Formula; System; Theory; Remark; Result
amorphous In-Ga-Zn oxide (In:Ga:Zn = 4:1:1); O atom (bonded to 2 In and 2 Zn at 1.96 to 2.31 Å), defect-free, quenched sample 4; r²SCAN; "such values missed their lab check; a learned potential made the glass"; "oxygen-17 quadrupolar coupling C_Q 1.04 MHz; asymmetry parameter of the nuclear quadrupole interaction 0.49"
amorphous form of Ga2O3; "O atom (bonded to 3 Ga; 3.63 Å from the defect) at an O vacancy holding one H (charge -1; as H on metal; the missing O was bonded to 3 Ga; nearest metals Ga at 1.1 Å, Ga at 1.6 Å, Ga at 2.5 Å, Ga at 3.1 Å and Ga at 3.4 Å)"; LAK on r²SCAN geometries; "such values missed their lab check; a learned potential made the glass; metals trap two of the electrons, and in HSE06 such forms are almost never as stable as charge +1"; oxygen-17 quadrupolar coupling C_Q 4.06 MHz
amorphous In-Ga-Zn oxide (In:Ga:Zn = 2:2:1); "O atom (of a hydroxyl; neighbours Zn at 2.09 Å (which has 4 O), In at 2.16 Å (6 O), Zn at 2.18 Å (6 O); H at 0.977 Å; 0.98 Å from the defect) at interstitial H (charge +1; as a hydroxyl; nearest metals Zn at 2.4 Å, Zn at 2.6 Å, In at 2.7 Å, In at 2.7 Å and In at 2.8 Å)"; HSE06 on r²SCAN geometries; "such values missed their lab check; a learned potential made the glass"; "oxygen-17 quadrupolar coupling C_Q -5.55 MHz; asymmetry parameter of the nuclear quadrupole interaction 0.57"
amorphous In-Ga-Zn oxide (In:Ga:Zn = 1:3:2); O atom (bonded to 1 Ga and 2 Zn at 1.87 to 2.04 Å), defect-free, quenched sample 7; LAK on r²SCAN geometries; "such values missed their lab check; a learned potential made the glass"; oxygen-17 quadrupolar coupling C_Q 1.90 MHz
non-crystalline In–Ga–Zn oxide with [In]:[Ga]:[Zn] = 1:3:6; "O atom (bonded to 1 In and 2 Zn; 3.71 Å from the defect) at interstitial H (charge +1; as a hydroxyl; nearest metals Ga at 2.4 Å, Zn at 2.6 Å, Zn at 2.7 Å, Zn at 2.8 Å and Ga at 3.2 Å)"; LAK on r²SCAN geometries; "such values missed their lab check; a learned potential made the glass"; oxygen-17 quadrupolar coupling C_Q 3.65 MHz
melt-quenched amorphous InGaZnO4 (quench rate 3 K/ps); "O atom (bonded to 1 In and 2 Ga; 3.25 Å from the defect) at an O vacancy (charge 0; the missing O was bonded to 2 In and 1 Zn; nearest metals Zn at 1.6 Å, In at 1.9 Å, In at 1.9 Å, Ga at 3.3 Å and Zn at 3.6 Å)"; HSE06 on r²SCAN geometries; "such values missed their lab check; a learned potential made the glass"; oxygen-17 quadrupolar coupling C_Q 5.25 MHz
non-crystalline In–Ga–Zn oxide with [In]:[Ga]:[Zn] = 1:1:2; "O atom (bonded to 3 In; 3.34 Å from the defect) at an O vacancy (charge 0; the missing O was bonded to 1 In, 1 Ga and 2 Zn; nearest metals Zn at 1.6 Å, Zn at 1.7 Å, In at 2.1 Å, Ga at 2.9 Å and Ga at 3.7 Å)"; LAK on r²SCAN geometries; "such values missed their lab check; a learned potential made the glass; includes a lasting rearrangement of the glass"; oxygen-17 quadrupolar coupling C_Q 2.99 MHz
amorphous In2O3; O atom (bonded to 3 In at 2.10 to 2.12 Å), defect-free, quenched sample 4; r²SCAN; "such values missed their lab check; a learned potential made the glass"; "oxygen-17 quadrupolar coupling C_Q 4.89 MHz; asymmetry parameter of the nuclear quadrupole interaction 0.20"
non-crystalline In–Ga–Zn oxide with [In]:[Ga]:[Zn] = 2:1:1; "O atom (bonded to 2 In and 1 Ga; to 1 In, 1 Ga and 1 Zn without the defect; 2.17 Å from the defect) at an O vacancy holding one H (charge -1; as H on metal; the missing O was bonded to 3 In and 1 Ga; nearest metals In at 1.8 Å, In at 2.4 Å, Ga at 2.6 Å, In at 3.5 Å and In at 3.6 Å)"; r²SCAN; "such values missed their lab check; a learned potential made the glass; it may ionize in a larger cell; metals trap two of the electrons, and in HSE06 such forms are almost never as stable as charge +1; includes a lasting rearrangement of the glass"; "oxygen-17 quadrupolar coupling C_Q 5.27 MHz; asymmetry parameter of the nuclear quadrupole interaction 0.61"
a-InZnO (In:Zn = 1:5); O atom (bonded to 4 Zn at 1.93 to 2.02 Å), non-defective cell, melt-quench realization 1; r²SCAN with semicore states; "such values missed their lab check; a learned potential made the glass"; oxygen-17 quadrupolar coupling C_Q 2.05 MHz
amorphous In-Zn oxide (In:Zn = 1:2); "O atom (bonded to 1 In and 3 Zn; 3.46 Å from the defect) at an O vacancy holding one H (charge -1; as H on metal; the missing O was bonded to 2 In and 2 Zn; nearest metals Zn at 1.9 Å, Zn at 2.0 Å, In at 2.2 Å, In at 2.4 Å and Zn at 3.3 Å)"; LAK on r²SCAN geometries; "such values missed their lab check; a learned potential made the glass; it may ionize in a larger cell; metals trap two of the electrons, and in HSE06 such forms are almost never as stable as charge +1; the sign means little, as η is near 1"; oxygen-17 quadrupolar coupling C_Q 1.51 MHz
non-crystalline In–Ga–Zn oxide with [In]:[Ga]:[Zn] = 10:1:1; "O atom (bonded to 4 In; 3.82 Å from the defect) at an O vacancy holding one H (charge +1; as H on metal; the missing O was bonded to 3 In; nearest metals In at 2.1 Å, In at 2.2 Å, In at 2.3 Å, In at 3.5 Å and In at 3.8 Å)"; HSE06 on r²SCAN geometries; "such values missed their lab check; a learned potential made the glass"; oxygen-17 quadrupolar coupling C_Q 1.72 MHz
non-crystalline In–Ga–Zn oxide with [In]:[Ga]:[Zn] = 3:2:1; "O atom (bonded to 3 Ga; 3.87 Å from the defect) at interstitial H (charge -1; as a hydroxyl; nearest metals Ga at 2.3 Å, Zn at 2.5 Å, Ga at 2.6 Å, In at 2.8 Å and In at 2.8 Å)"; HSE06 on r²SCAN geometries; "such values missed their lab check; a learned potential made the glass; metals trap two of the electrons, and in HSE06 such forms are almost never as stable as charge +1; includes a lasting rearrangement of the glass"; oxygen-17 quadrupolar coupling C_Q 4.77 MHz
a-InZnO (In:Zn = 1:1); O atom (bonded to 3 In and 1 Zn at 2.06 to 2.27 Å), non-defective cell, melt-quench realization 3; LAK on r²SCAN geometries; "such values missed their lab check; a learned potential made the glass"; oxygen-17 quadrupolar coupling C_Q -1.84 MHz
a-InZnO (In:Zn = 1:3); "O atom (bonded to 2 In and 2 Zn; 3.54 Å from the defect) at an O vacancy (charge 0; the missing O was bonded to 2 In and 1 Zn; nearest metals Zn at 1.6 Å, In at 1.9 Å, In at 2.3 Å, Zn at 2.7 Å and Zn at 3.1 Å)"; r²SCAN; "such values missed their lab check; a learned potential made the glass; it may ionize in a larger cell"; "oxygen-17 quadrupolar coupling C_Q 3.17 MHz; asymmetry parameter of the nuclear quadrupole interaction 0.53"
a-InGaO (In:Ga = 1:1); "O atom (bonded to 1 In and 2 Ga; 3.39 Å from the defect) at an O vacancy holding two H (charge +2; as one H on metal and a hydroxyl; the missing O was bonded to 1 In and 2 Ga; nearest metals Ga at 1.6 Å, In at 2.1 Å, Ga at 2.7 Å, Ga at 3.0 Å and In at 3.2 Å)"; LAK on r²SCAN geometries; "such values missed their lab check; a learned potential made the glass"; oxygen-17 quadrupolar coupling C_Q 5.42 MHz